DFT results

| Compound | Method | Result |
|---|---|---|
| O_ads on Ni(111) covered with one monolayer of V (strain = +3%) | PET-MAD (a learned potential) | O adsorption energy at 1/4 ML -5.70 eV; O adsorption energy from 1/4 to 1/2 ML -5.27 eV; O adsorption energy from 1/2 to 1 ML -4.17 eV; upright O vibration at 1/4 ML 576 cm⁻¹ |
| O/Pd(111) (ε = +2%) | HSE06 (our DFT code) | O adsorption energy at 1/4 ML -1.33 eV; O adsorption energy from 1/4 to 1/2 ML -0.773 eV; O adsorption energy from 1/2 to 1 ML 0.785 eV; change in work function at 1/4 ML 0.67 eV |
| O on Ac–Th–Ac(111) under -4.8% strain | PET-MAD (a learned potential) | O adsorption energy at 1/4 ML -6.28 eV; O adsorption energy from 1/4 to 1/2 ML -6.15 eV; O adsorption energy from 1/2 to 1 ML -6.06 eV; upright O vibration at 1/4 ML 294 cm⁻¹ |
| O_ads on Ir(111) covered with one monolayer of Ru (strain = +7%) | BEEF-vdW (Quantum ESPRESSO) | O adsorption energy at 1/4 ML -2.97 eV; O adsorption energy from 1/4 to 1/2 ML -2.30 eV; change in work function at 1/4 ML 0.26 eV; upright O vibration at 1/4 ML 395 cm⁻¹ |
| O/Pt(111) (ε = -2%) | r2SCAN (VASP, free layers: 2, k points: 12, layers: 4) | O adsorption energy at 1/4 ML -0.961 eV; O adsorption energy from 1/4 to 1/2 ML -0.495 eV; O adsorption energy from 1/2 to 1 ML 1.12 eV; upright O vibration at 1/4 ML 504 cm⁻¹ |
| oxygen on Ta(110) at -4% strain | PET-MAD (a learned potential) | O adsorption energy at 1/4 ML -6.11 eV; O adsorption energy from 1/4 to 1/2 ML -5.55 eV; O adsorption energy from 1/2 to 1 ML -4.64 eV; upright O vibration at 1/4 ML 536 cm⁻¹ |
| oxygen on a monolayer of Rh on Os(0001) at +1.6% strain | the mean of r2SCAN and BEEF-vdW | O adsorption energy at 1/4 ML -1.86 eV; O adsorption energy from 1/2 to 1 ML -1.02 eV; change in work function at 1/4 ML 0.92 eV; upright O vibration at 1/4 ML 498 cm⁻¹; energy of swapping the top two layers under oxygen 0.13 eV/atom |
| O_ads on Ru(0001) covered with one monolayer of Pd (strain = +3%) | PET-MAD (a learned potential) | O adsorption energy at 1/4 ML -1.91 eV; O adsorption energy from 1/4 to 1/2 ML -1.28 eV; O adsorption energy from 1/2 to 1 ML -0.114 eV; upright O vibration at 1/4 ML 436 cm⁻¹ |